With rSCAN, we obtain for orthorhombic Mo1 Nb1 Se8 Ta1 W1 in Pmm2, no. 25 (remark: doubtful: it includes the strain energy of another functional's geometry) a formation energy of -0.82 eV per atom. With DFT-PBEsol, we obtain for the (010) face of monoclinic Cr1 F2 in P2_1/c, no. 14 (11.6 Å slab) a surface energy of 0.89 J/m². Calculations on monoclinic La1 O8 Ta2 Y1 in C2, no. 5 with HSE06@PBE yield a theoretical widest gap near the Fermi level of 5.861 eV and a theoretical gap between filled and empty levels of 5.861 eV. Calculations on Sb on a lattice site in trigonal S in P3_121, no. 152 (1/27 substitution) with AM05 (remark: doubtful: it includes the strain energy of another functional's geometry) yield a substitution energy of 0.64 eV. With DFT-r2SCAN, we obtain for tetragonal Al1 In1 N2 in P-4m2, no. 115 a volume of 12.8 Å³ per atom. With DFT-PBEsol, we obtain for a Bi-on-Sn substitution in a sheet of Sb2 Sn1 Te4 (at an equibiaxial in-plane strain of +1%, 1 of every 4 replaced) (remark: doubtful) a net spin moment of the cell of 0.463 μB and a largest spin moment on one atom of 0.035 μB. With DFT-r2SCAN, we obtain for the (11-20) face of trigonal Co1 Ni1 Pd1 in P3m1, no. 156 (6.5 Å slab) (remark: doubtful: it includes the strain energy of another functional's geometry) a surface energy of 1.85 J/m². Calculations on rhombohedral C2 Nb1 Si1 in R3m, no. 160 with PET-OMat-S (machine-learned potential) yield a shear modulus (Hill average) of 78.80 GPa, a Young's modulus (Hill average) of 206.9 GPa, an elastic constant C11 of 323.8 GPa, an elastic constant C12 of 107.3 GPa, an elastic constant C13 of 105.2 GPa and an elastic constant C33 of 381.1 GPa.